trigonal Li7Ba3Au2 [P-3m1, #164] / r²SCAN / lowest zone-centre optical mode frequency: 14 1/cm / frequency of the highest optical mode at q = 0 neglecting LO–TO splitting: 366 1/cm / Ba vibrational wavenumber (in phase with its own images): 47 1/cm
trigonal Ba2H3I [P-3m1, #164] / r²SCAN+rVV10 / lowest zone-centre optical mode frequency: 70 1/cm / max. Gamma-point phonon frequency (incl. LO/TO splitting): 972 1/cm / mean polar phonon frequency: 151 1/cm
tetragonal BeP2O6 [P43212, #96] / r²SCAN+rVV10 / lowest zone-centre optical mode frequency: -40 1/cm / max. Gamma-point phonon frequency (incl. LO/TO splitting): 1404 1/cm
Sc3SbO6 [P-3] / r²SCAN+D4 / lowest zone-centre optical mode frequency: 75 1/cm / max. Gamma-point phonon frequency (incl. LO/TO splitting): 763 1/cm / smallest principal static dielectric constant: 8.94
orthorhombic PbI2 [Pmma, #51] / r²SCAN+rVV10 / lowest zone-centre optical mode frequency: 17 1/cm / max. Gamma-point phonon frequency (incl. LO/TO splitting): 127 1/cm / smallest principal static dielectric constant: 7.36
TlInS2-II [R-3m] / r²SCAN+rVV10 / lowest zone-centre optical mode frequency: 46 1/cm / max. Gamma-point phonon frequency (incl. LO/TO splitting): 289 1/cm
orthorhombic Li2ZnBr4 [Pmn21, #31] / r²SCAN+rVV10 / lowest zone-centre optical mode frequency: 37 1/cm / max. Gamma-point phonon frequency (incl. LO/TO splitting): 371 1/cm / mean polar phonon frequency: 183 1/cm
AcB6 [Pm-3m] / r²SCAN / lowest zone-centre optical mode frequency: 206 1/cm / frequency of the highest optical mode at q = 0 neglecting LO–TO splitting: 1190 1/cm
tetragonal In2TeSe4 [I4/m, #87] / r²SCAN+rVV10 / lowest zone-centre optical mode frequency: 52 1/cm / max. Gamma-point phonon frequency (incl. LO/TO splitting): 244 1/cm
trigonal CaY5P4 [P-3m1, #164] / GGA-PBEsol / lowest zone-centre optical mode frequency: 53 1/cm / frequency of the highest optical mode at q = 0 neglecting LO–TO splitting: 317 1/cm / Ca vibrational wavenumber (in phase with its own images): 83 1/cm
La4Bi2S9 [Pnma] / r²SCAN+rVV10 / lowest zone-centre optical mode frequency: 23 1/cm / max. Gamma-point phonon frequency (incl. LO/TO splitting): 327 1/cm / mean polar phonon frequency: 127 1/cm
monoclinic MgF2 [C2/m, #12] / r²SCAN+rVV10 / lowest zone-centre optical mode frequency: 34 1/cm / max. Gamma-point phonon frequency (incl. LO/TO splitting): 633 1/cm
HfTiH3 [R3m] / GGA-PBEsol / lowest zone-centre optical mode frequency: 124 1/cm / frequency of the highest optical mode at q = 0 neglecting LO–TO splitting: 1421 1/cm / H vibrational wavenumber (in phase with its own images): 1262 1/cm
LiSnN [P63mc] / r²SCAN+rVV10 / lowest zone-centre optical mode frequency: 26 1/cm / max. Gamma-point phonon frequency (incl. LO/TO splitting): 557 1/cm
triclinic Hg2P2Se6 [P-1, #2] / r²SCAN+rVV10 / lowest zone-centre optical mode frequency: 18 1/cm / max. Gamma-point phonon frequency (incl. LO/TO splitting): 469 1/cm
triclinic Li3Sn2Cl7 [P1, #1] / r²SCAN+rVV10 / lowest zone-centre optical mode frequency: 25 1/cm / max. Gamma-point phonon frequency (incl. LO/TO splitting): 413 1/cm / mean polar phonon frequency: 51 1/cm
tetragonal Ba4P2O [I4mm, #107] / r²SCAN+rVV10 / lowest zone-centre optical mode frequency: 20 1/cm / max. Gamma-point phonon frequency (incl. LO/TO splitting): 323 1/cm / mean polar phonon frequency: 24 1/cm
LiAlI4 [Pmn21] / r²SCAN+rVV10 / lowest zone-centre optical mode frequency: 26 1/cm / max. Gamma-point phonon frequency (incl. LO/TO splitting): 370 1/cm
NaBaP [P4/nmm] / r²SCAN+rVV10 / lowest zone-centre optical mode frequency: 70 1/cm / max. Gamma-point phonon frequency (incl. LO/TO splitting): 267 1/cm / mean polar phonon frequency: 124 1/cm
tetragonal BaCd2I2Br4 [I4/mmm, #139] / r²SCAN+rVV10 / lowest zone-centre optical mode frequency: -39 1/cm / max. Gamma-point phonon frequency (incl. LO/TO splitting): 196 1/cm
tetragonal ThNBr [P4/nmm, #129] / r²SCAN+rVV10 / lowest zone-centre optical mode frequency: 79 1/cm / max. Gamma-point phonon frequency (incl. LO/TO splitting): 630 1/cm / smallest principal static dielectric constant: 11.20
Cs2S3 [Cmc21] / r²SCAN+rVV10 / lowest zone-centre optical mode frequency: 30 1/cm / max. Gamma-point phonon frequency (incl. LO/TO splitting): 466 1/cm / mean polar phonon frequency: 69 1/cm
monoclinic LiSc(CN2)2 [C2/m, #12] / r²SCAN+D4 / lowest zone-centre optical mode frequency: 163 1/cm / max. Gamma-point phonon frequency (incl. LO/TO splitting): 2268 1/cm
rhombohedral CsLiMoO4 [R3, #146] / r²SCAN+rVV10 / lowest zone-centre optical mode frequency: 40 1/cm / max. Gamma-point phonon frequency (incl. LO/TO splitting): 945 1/cm / mean polar phonon frequency: 91 1/cm